We ran rev-vdW-DF2 on a (100) slab of RuCuAl4 (I422) (11.9-Å-thick slab) (remark: doubtful: it includes the strain energy of another functional's geometry) and found that its surface energy is 1.79 J/m2. When BaSrHfTiO6 (Pmmm) is calculated with GGA-PBE, the elastic Debye temperature is 537.1 K. We ran GGA-PBE on Sb substituting for Si (site 2 of 6) in SnGeSi3 (R3m) (1 in 18) (remark: doubtful: it includes the strain energy of another functional's geometry) and found that its substitution energy is 0.65 eV. We ran LDA on a (11-20) slab of CsICl2 (R-3m) (6.0-Å-thick slab) and found that its mean distance to the nearest neighbour is 2.760 Å, its distance between the film's outermost nuclei is 3.395 Å and its shortest distance between two atoms is 2.546 Å. We ran r2SCAN+SOC on a (11-20) slab of ZnSnAsSb (R3m) (4.3-Å-thick slab) (remark: doubtful: it includes the strain energy of another functional's geometry) and found that its surface energy is 0.45 J/m2. We ran GGA-PBE on a (110) slab of Co (Fm-3m) (11.0-Å-thick slab) and found that its density of states within about 0.2 eV of the Fermi level is 1.138 states/eV per atom, its spin polarisation near the Fermi level is -72.29 % and its largest spin moment on one atom is 1.897 μB. When a neutral vacant nitrogen site (next to 3 In and 3 Sc) in InScAlN3 (P3m1) (24-atom supercell, elemental reference states) is calculated with PET-OMat-S (machine-learned potential), the formation energy is 2.37 eV. When WVS2Te2 (P-6m2) is calculated with PBE+D3(BJ), the lattice constant a is 3.268 Å and the lattice constant c is 13.07 Å. We ran AM05 on rock-salt ScN and found that its density of states within about 0.4 eV of the Fermi level is 0.040 states/eV per atom. We ran GFN1-xTB (tight binding) on YIn2Ga3N6 (P31m) and found that its shear modulus (Hill average) is 21.91 GPa, its Young's modulus (Hill average) is 60.31 GPa, its highest zone-centre vibration of the computed cell is 591.3 cm⁻¹ and its Poisson's ratio (Hill average) is 0.376. We ran r²SCAN on substitutional sulfur on the nitrogen site (site 3 of 6) in HfZr4TiN6 (Cm) (substitution level 1/18) and found that its lattice constant a is 12.27 Å, its lattice constant b is 3.167 Å, its lattice constant c is 7.770 Å, its mean distance from the doped site to its 6 nearest neighbours is 2.445 Å and its change in volume per atom is 2.915 %. When a (11-20) slab of CdHgZnTe3 (P3m1) (4.5-Å-thick slab) is calculated with HSEsol, the calculated band gap is 2.54 eV. When neutral interstitial hydrogen in Ga3BAs4 (P-43m) (32-atom supercell, elemental reference states) is calculated with SevenNet-0 (machine-learned potential), the formation energy is 0.41 eV. When Sn substituting for Ga in YScGaN3 (P3m1) (1 in 4) is calculated with GGA-PBEsol, the lattice constant a is 3.232 Å, the lattice constant c is 7.821 Å, the mean distance from the doped site to its 6 nearest neighbours is 2.226 Å and the change in volume per atom is 1.663 %. When a (010) slab of ordered Ge0.5Si0.5O2 (Cmmm) (15.3-Å-thick slab) is calculated with PBE+D3(BJ), the electron affinity is 5.47 eV. When a (001) slab of α-cristobalite SiO2 (8.6-Å-thick slab) is calculated with GGA-PBE (remark: doubtful: it includes the strain energy of another functional's geometry), the surface energy is 2.06 J/m2. Measurements on SiO2 (phase not stated) find a mean surface energy of 0.287 J/m². When an ultrathin sheet of Hf3SSe5 (Cm) (layer number N = 1) is calculated with r2SCAN+D3(BJ), the ionization energy is 5.96 eV. We ran HSE06@PBE on a sheet of WSeTe (Pnnm) (1 layer) and found that its calculated band gap is 1.92 eV. When Al2In2P2AsSb (Pm) is calculated with PET-OMat-S+D3(BJ) (machine-learned potential), the formation energy is -0.21 eV/atom. When Hf2SnGeO8 (Pm) is calculated with GGA-PBE, the formation energy is -2.46 eV/atom. When a neutral vacant oxygen site in MgO (P42/mnm) (supercell size: 32 atoms, chemical potential limit: Mg-rich) is calculated with revPBE, the formation energy is 0.81 eV. When Al8P7Sb (Cm) is calculated with PBE+D3(BJ) (remark: doubtful), the mean electron effective mass is 0.40 m_e. When Sc2InN3 (I4/mmm) is calculated with LDA, the volume is 11.3 Å³/atom. We ran LDA on a neutral vacant tellurium site (site 2 of 2) in Mo2SSeTe2 (P3m1) (calculated in a cell of 24 atoms) (remark: doubtful) and found that its net spin moment of the cell is 0.128 μB and its largest spin moment on one atom is 0.037 μB.